Calculated properties

*MoO2Cl2 + *Si → *MoO2Cl + *SiCl on Mo(111) was studied in harmonic transition-state theory on optB88-vdW//rev-vdW-DF2 (remark: the same calculation in rev-vdW-DF2 missed its lab check on barriers; a lower minimum than the products' lies just after the saddle), where its log10 of the backward rate constant in s⁻¹ (300 °C, per site at unit coverages) equals 13.1.

Within transition-state theory on rev-vdW-DF2//r²SCAN+rVV10, the reaction [C2H5S]* + MoCl5 → Cl* + [C2H5S]MoCl4 at a full inhibitor layer of ethanethiol (bound by EtSH + OH* → C2H5S* + H2O; 4.5 per nm²), less one molecule per cell, on amorphous Al2O3 surface bearing 7.2 OH groups per nm² (1.11 nm² cell, gas at 10 Pa) (remark: not checked against measurements; from a constrained structure, not a true saddle; one patch of a glass that a learned potential made; the slab has a lower form; with estimated vibrations) is found to have a log10 of the rate constant of the reaction from the adsorbed state in s⁻¹ (400 °C) of 6.7.

Within PBEsol on r²SCAN+rVV10 geometries, (La, Al) co-doped Ruddlesden-Popper Sr2TiO4 (2 La on Sr sites and 2 Al on Ti sites per 4 formula units) (lowest arrangement found, stress-free, space group Pmma, the ideal Ruddlesden-Popper cell's axes a ≤ b) (remark: not checked against measurements) is found to have a mean Born effective charge of Al along a of 3.83 e, a mean Born effective charge of Al along b of 3.83 e, a mean Born effective charge of Al along c of 3.07 e, a mean Born effective charge of Ti along a of 5.32 e, a mean Born effective charge of Ti along b of 5.32 e and a mean Born effective charge of Ti along c of 4.90 e.

Tin on the cadmium site (Sn_Cd) in wurtzite CdS was studied in DD-RSH-CAM (remark: a further charge may be stable), where its highest stable charge equals 2 e and its lowest stable charge equals 0.00 e.

Within PBEsol on r²SCAN geometries, the model's 2 O atoms bonded to two Hf in the amorphous HfO2 in a stack of amorphous HfO2 between W(110) electrodes with 6.2 more O per nm² (remark: atoms' shifts narrowly missed their lab check; one small model of the interface; the stack has a lower, rebuilt form; the shift's zero is unsure by a few tenths of an eV) is found to have a mean initial-state O 1s binding-energy shift (relative to the mean line 3 to 5.5 Å from the metal in the amorphous HfO2) of -0.43 eV, a lowest initial-state O 1s binding-energy shift (relative to the mean line 3 to 5.5 Å from the metal in the amorphous HfO2) of -0.49 eV and a highest initial-state O 1s binding-energy shift (relative to the mean line 3 to 5.5 Å from the metal in the amorphous HfO2) of -0.37 eV.

One H2 molecule in methylated silica glass (SiCOH) with three Si atoms for every two methyl groups (simulation cell Si27C18O45H54) (at one cell's bottleneck, in a ring of 11 Si and 11 O atoms, centred 1.8 Å from the nearest atom of the undisturbed glass, closest contact H to O 2.29 Å, at the transition state) was studied in r²SCAN+rVV10 (remark: the glass is a bond-switching model; the top is approximate, as no saddle converged), where its harmonic wavenumber of the guest with the glass held still (highest mode) equals 4450 cm-1, its harmonic wavenumber of the guest with the glass held still (2nd highest mode) equals 610 cm-1, its harmonic wavenumber of the guest with the glass held still (3rd highest mode) equals 410 cm-1, its harmonic wavenumber of the guest with the glass held still (4th highest mode) equals 320 cm-1 and its harmonic wavenumber of the guest with the glass held still (5th highest mode) equals 280 cm-1.

Within ωB97X-D3(BJ), the product-side complex on the gas-phase pathway from H2O + Si(OCH3)(OSiH3)3 to Si(OH)(OSiH3)3 + CH3OH (singlet; second reactant: a molecular model of a methoxy group; surface modeled: silica) is found to have a H-O distance (bond that the reaction breaks) of 1.90 Å, a H-O Mayer bond order (bond that the reaction breaks) of 0.06, a C-O distance (bond that the reaction breaks) of 3.60 Å, a C-O Mayer bond order (bond that the reaction breaks) of 0.00, a H-O distance (bond that the reaction forms) of 0.98 Å and a H-O Mayer bond order (bond that the reaction forms) of 0.89.

Within optB88-vdW//rev-vdW-DF2, the elementary step CH2CC* + * → CHCC* + H* on CoSi2(111) with Si termination (remark: not checked against measurements) is found to have a reaction energy (each species adsorbed separately) of 0.42 eV.

The reaction GeH3* + H* → GeH2* + H2(g) (elimination from an adsorbed fragment; the group's H leaves with the other site's H) at the two atoms of one dimer (Ge-GeH3 and Ge-H) on otherwise H-covered Ge(001)-2×1 (2.56 nm² cell) was studied in r²SCAN+rVV10 (remark: not checked against measurements; a lower path may exist; may be too high, as the path was followed without spin), where its activation barrier equals 2.09 eV.

Within transition-state theory on ωB97M-V//r²SCAN+rVV10, the reaction SiCl2(g) + H* → SiHCl2* (insertion in a surface bond) at a surface Si atom on Si(001)-(2×1):H at an in-plane strain of −3.0% (2.22 nm² cell) (remark: not checked against measurements) is found to have a log10 of the rate of crossing the barrier in s⁻¹ (from the gas at 1 Torr, per free site, 400 °C) of -1.3, a log10 of the rate of crossing the barrier in s⁻¹ (from the gas at 1 Torr, per free site, 600 °C) of -0.6, a log10 of the rate of crossing the barrier in s⁻¹ (from the gas at 1 Torr, per free site, 800 °C) of -0.1, a log10 of the rate of crossing the barrier in s⁻¹ (from the gas at 1 Torr, per free site, 1000 °C) of 0.2, a log10 of the rate constant of crossing the barrier in s⁻¹ (from the adsorbed state, 400 °C) of 7.1 and a log10 of the rate constant of crossing the barrier in s⁻¹ (from the adsorbed state, 600 °C) of 8.3.

the gas-phase reaction Mo(PF3)6 → Mo(PF3)5 + PF3 was studied in a collision-limit estimate on ωB97M-V//PBE0-D3(BJ) with Lindemann falloff (remark: not checked against measurements), where its log10 of an upper bound on the rate constant in s⁻¹ (300 °C, in 100 Pa of N2) equals 4.4.

Gallium on the silicon site (Ga_Si) in hafnon (HfSiO4) was studied in r²SCAN with HSE06 band edges (remark: a charge may not be stable; the carriers may be the host's own; a further charge may be stable; this method missed its lab check), where its lowest stable charge equals -3 e.

Within r²SCAN+rVV10, RuO4 on clean Cu2O(111) (coverage 0.81 per nm², intact) (remark: not checked against measurements; partly dissociated, with a bond stretched by over 18%; a bond of the surface opens) is found to have an adsorption energy (negative if bound) of -2.55 eV.

the reaction SeH(NCO)(g) + e⁻ → SeH⁻(g) + NCO(g) was studied in r²SCAN-D4//ωB97X-D3(BJ) (remark: not checked against measurements), where its thermochemical threshold energy at 0 K equals 0.29 eV.

the gas-phase dissociation Ru(cod)(CO)3 → Ru(cod)(CO)2 + CO (cod: 1,5-cyclooctadiene) was studied in B2GP-PLYP-D3(BJ)//ωB97X-D3(BJ) (remark: not checked against measurements), where its bond dissociation energy at 0 K equals 1.48 eV.

Within PBEsol, diffusion of the Ru self-interstitial along the Σ3 (111)[1-10] symmetric tilt grain boundary in CsCl-type RuAl (remark: not checked against measurements) is found to have a segregation energy from the same defect in bulk RuAl (negative if bound) of -4.44 eV.

Within B2GP-PLYP-D3(BJ)//ωB97X-D3(BJ), the gas-phase dissociation As(O)H2 → As(O)H + H (remark: not checked against measurements) is found to have a bond dissociation energy at 0 K of 1.41 eV.

the aqueous conversion of [Sn(NH2OH)(H2O)5]²⁺ (distorted pentagonal pyramidal, singlet, ligand bound by 1 O on N, protonated at amine N) to [Sn(NH2OH)(H2O)4]²⁺ (square pyramidal, singlet, ligand bound by 1 O on N, protonated at amine N) (balanced by liquid water; ligand, in any protonation state: hydroxylamine) was studied in r²SCAN-D4/SMD//B3LYP-D4 with no outer waters (remark: not checked against measurements), where its standard Gibbs energy change at 25 °C equals -4.6 kJ/mol.

Within scalar-relativistic r²SCAN, an isolated pair of neutral Kr and Cs atoms (lowest electronic state found, spin-unrestricted) is found to have a net number of unpaired spins (1.3 Å apart) of 3, a net number of unpaired spins (1.4 Å apart) of 1, a net number of unpaired spins (1.6 Å apart) of 1, a net number of unpaired spins (1.8 Å apart) of 1, a net number of unpaired spins (2 Å apart) of 1 and a net number of unpaired spins (2.2 Å apart) of 1.

Within ωB97M-V//r²SCAN+rVV10, atomic Cl adsorbed on fluorinated β-Ga2O3(010), with 2.9 terminal F and 8.7 bridging F per nm² (coverage 0.73 per nm²) (remark: not checked against measurements; the surface is metastable, as it has a lower form) is found to have an adsorption energy (negative if bound) of -0.64 eV and an adsorption energy (against half a free Cl2 molecule) of 0.61 eV.

the loss of one I atom from adsorbed SiI(CH3)2 to the Cu(111) surface, leaving Si(CH3)2* and I* was studied in RPBE//rev-vdW-DF2 (remark: an adsorbate has partly split; the top lies below the separated reactants or products), where its activation barrier from the adsorbed reactant equals -0.01 eV.

Within r²SCAN+rVV10, Hf0.5Zr0.5O2 in the tetragonal P42/nmc structure with Sc replacing 12.5% of the cations, charge-balanced by vacancies on 3.12% of the O sites (stress-free, one quasi-random Hf14Zr14Sc4O62 cell) (remark: not checked against measurements) is found to have a mean optical permittivity of 4.87.

Within transition-state theory on r²SCAN+rVV10, tricarbonyl(trimethylenemethane)ruthenium adsorbed on a full inhibitor layer of trimethoxy(propyl)silane (bound by Si(nPr)(OMe)3 + H* → SiC5H13O2* + CH4O; 2.0 per nm²) on amorphous WO3 with 4.1 OH/nm² (model of the native oxide on W) (1.46 nm² cell, gas at 10 Pa) (remark: not checked against measurements; one patch of a glass that a learned potential made; with estimated vibrations) is found to have a log10 of the equilibrium fractional coverage by the intact molecule, ignoring reactions (250 °C) of -9.1.

a free-standing (001) slab of polar orthorhombic (Pca21) Hf0.5Zr0.5O2 with 6 cation layers (polar axis c, Hf and Zr in alternate planes, with 2 HF taken up on each face per 26 Å² cell, faces named by its polarization as cut) was studied in PBEsol on r²SCAN+rVV10 geometries (remark: not checked against measurements), where its energy of the crystal that it was cut from relative to the bulk monoclinic (P21/c) phase equals 55.8 meV per cation.